Computed values

ZrSi2-type HfSi<sub>2</sub>, spin-orbit: if heavy | the Boltzmann equation for a metal (on r²SCAN's electron-phonon coupling, with PBEsol's spin-orbit correction) | r2SCAN electron-phonon resistivity at 300 K, SOC-corrected where applicable 18.28 μΩ cm | phonon contribution to the resistivity at T = 300 K along the best-conducting axis 12.89 μΩ cm | maximum-to-minimum directional resistivity ratio 3.17 | electronic mean free path ℓ at T = 300 K from r²SCAN, with any spin–orbit coupling correction included 13.2 nm | τ<sub>Drude</sub> (300 K, r2SCAN, SOC-corrected where applicable) 18.0 fs | r2SCAN square-wire resistivity ρ (w = 8 nm, T = 300 K, any SOC correction included) 30.5 μΩ cm
sodium scandium arsenide (Na<sub>13</sub>Sc<sub>2</sub>As<sub>3</sub>) (P-3m1), spin-orbit: if heavy | phonons alone in r²SCAN, at 300 K | r2SCAN electron-phonon resistivity at 300 K, SOC-corrected where applicable 9.20 μΩ cm | electronic mean free path ℓ at T = 300 K from r²SCAN, with any spin–orbit coupling correction included 24.0 nm
platinum selenide (PtSe) (R-3m), spin-orbit: if heavy | the Boltzmann equation for a metal (on r²SCAN's electron-phonon coupling, with PBEsol's spin-orbit correction) | r2SCAN electron-phonon resistivity at 300 K, SOC-corrected where applicable 20.82 μΩ cm | phonon contribution to the resistivity at T = 300 K along the best-conducting axis 16.53 μΩ cm | maximum-to-minimum directional resistivity ratio 2.62 | electronic mean free path ℓ at T = 300 K from r²SCAN, with any spin–orbit coupling correction included 6.0 nm | τ<sub>Drude</sub> (300 K, r2SCAN, SOC-corrected where applicable) 9.1 fs | r2SCAN square-wire resistivity ρ (w = 8 nm, T = 300 K, any SOC correction included) 27.6 μΩ cm
magnesium zirconium phosphide (MgZr<sub>3</sub>P<sub>4</sub>) (Pm-3m), spin-orbit: if heavy | phonons alone in r²SCAN, at 300 K | r2SCAN electron-phonon resistivity at 300 K, SOC-corrected where applicable 29.91 μΩ cm | electronic mean free path ℓ at T = 300 K from r²SCAN, with any spin–orbit coupling correction included 5.8 nm